We ran PBEsol on the band of the bend of OH bonded to Si (mixed with the motion of the slab's own bonds; Si-O stretch of OH bonded to Si; the lower in wavenumber of 2 such; 2 modes per cell) at the reacting site before the step O-HfCl3* + HCOOH → O-HfCl2(O2CH)* + HCl (earlier: HfCl4 binds at O-H and loses Cl as HCl) on low-cristobalite SiO2(101) (single-silanol coverage: 4.9 nm⁻²) (simulation cell of 1.6 nm²) (remark: not checked against measurements; less sure, as it couples to atoms that were held; rough, from few k-points) and found that its IR band intensity per simulation cell (sum over both field directions parallel to the surface) is 390 km/mol.
When the band of the symmetric C-H stretch of CH2 bonded to two C (one mode per cell) at the reacting site after the step O-H* + Si(nPr)Cl3 → O-Si(nPr)Cl2* + HCl on hydroxylated α-Al2O3(0001), with 15.3 bridging OH per nm² (1.4 nm² cell) is calculated with PBEsol (remark: not checked against measurements; the product may have lower forms; rough, from few k-points), the IR band intensity per simulation cell (sum over both field directions parallel to the surface) is 10 km/mol.
We ran r2SCAN+rVV10 on the band of the antisymmetric N-H stretch of weakly hydrogen-bonded NH2 bonded to Si (2 modes per cell) at the reacting site after the step Ru(dmbd)(CO)3 → Ru(dmbd)(CO)2* + CO (dmbd = 2,3-dimethylbutadiene) on β-phase Si3N4 (0001) surface with areal densities of 6.0 NH2/nm² and 6.0 NH/nm² (simulation cell of 1.5 nm²) (remark: not checked against measurements; the product may have lower forms) and found that its I_IR per cell (E ⊥ surface) is 1.3 km/mol.
We ran r2SCAN+rVV10 on the band of the rock of BH2 bonded to Ge (mixed with the bend of SiH bonded to Ge and two Si; one mode per cell) at the reacting site after the step BH3(g) → BH2* + H* (at two bonded surface atoms (bare Ge and bare Ge)) on otherwise H-saturated Si(110) surface (simulation cell of 1.3 nm²) (remark: not checked against measurements; the product may have lower forms) and found that its I_IR per cell (E ⊥ surface) is 0.3 km/mol.
When the band of the rock of CH3 bonded to three Mo (the higher in wavenumber of 2 such; one mode per cell) at the reacting site before the step Me* + H* → CH4 (earlier: CH4 dissociates at a bond to H) on bare Mo(110) surface (simulation cell of 1.1 nm²) is calculated with r2SCAN+rVV10 (remark: not checked against measurements), the I_IR per cell (E ⊥ surface) is 0.0 km/mol.
We ran r2SCAN+rVV10 on the band of the bend of OH bonded to two Zr (the highest in wavenumber of 4 such; 4 modes per cell) on hydroxylated monoclinic ZrO2(001), with 7.5 bridging OH per nm² (1.1 nm² cell) (remark: not checked against measurements) and found that its I_IR per cell (E ⊥ surface) is 7.9 km/mol.
When the band of the C-C stretch of CH bonded to two C (mixed with the C-C stretch of CH bonded to two C and Cu; bend of CH bonded to two C and Cu; one mode per cell) at the reacting site after the step RuCp2 → Ru(C5H5)* + C5H5* on bare Cu(111) surface (simulation cell of 0.9 nm²) is calculated with rev-vdW-DF2 (remark: not checked against measurements; the product may have lower forms), the I_IR per cell (E ⊥ surface) is 0.0 km/mol.
We ran rev-vdW-DF2 on the band of the Si-H stretch of SiH bonded to Hf and two O (one mode per cell) at the reacting site after the step O-H* + SiH3(NSi2H6) → O-SiH3* + disilazane on hydroxylated m-HfO2(-111) (2.3 terminal OH and 2.3 μ-OH per nm²) (simulation cell of 1.3 nm²) (remark: not checked against measurements; the product may have lower forms) and found that its I_IR per cell (E ⊥ surface) is 51 km/mol.
When the band of the bend of OH bonded to Ga and Mo (one mode per cell) at the reacting site before the step O-MoO2Cl* + H2O → O-MoO2(OH)* + HCl (earlier: MoO2Cl2 binds at O-H and loses Cl as HCl) on amorphous InGaZnO4 surface model (OH coverage = 6.9 nm⁻²) (simulation cell of 1.2 nm²) is calculated with PBEsol (remark: not checked against measurements; one small patch, and a learned potential made the glass), the I_IR per cell (E ⊥ surface) is 5.5 km/mol.
We ran r2SCAN+rVV10 on the band of the antisymmetric deformation of SiH3 bonded to Si (2 modes per cell) at the reacting site after the step SiH4(g) → SiH3* + H* (at the two atoms of one dimer (bare Si and bare Si)) on clean Si0.5Ge0.5(001)-2×1 (2.5 nm² cell) (remark: not checked against measurements; the product may have lower forms) and found that its I_IR per cell (E ⊥ surface) is 3.6 km/mol.
We ran rev-vdW-DF2 on the band of the umbrella of CH3 bonded to Pt (the lower in wavenumber of 2 such; 2 modes per cell) at the reacting site after the step Pt(MeCp)Me3 → C9H15Pt* + H* (Pt(MeCp)Me3 dissociates at a C-H bond of the ring's methyl) on Ru(0001) covered by a quarter monolayer of hcp-hollow O in a (2×2) structure (simulation cell of 1.0 nm²) (remark: not checked against measurements; the product may have lower forms) and found that its I_IR per cell (E ⊥ surface) is 3.9 km/mol.